DFT results

Within r2SCAN meta-GGA, ruthenium aluminide (space group No. 221) (under a constant hydrostatic tension of 2 GPa, in tension along [111], other stresses relaxed, stress and strain counted from the hydrostatic state) (remark: run without spin, though a magnetic state lies lower at the highest stress; past the first instability in r2SCAN) is found to have a distance between the Ru-Al neighbours that the load stretches most (at 15% tensile strain) of 2.978 Å, a distance between the Ru-Al neighbours that the load stretches most (at 17.5% tensile strain) of 3.043 Å, a distance between the Ru-Al neighbours that the load stretches most (at 20% tensile strain) of 3.107 Å and a distance between the Ru-Al neighbours that the load stretches most (at 22.5% tensile strain) of 3.172 Å.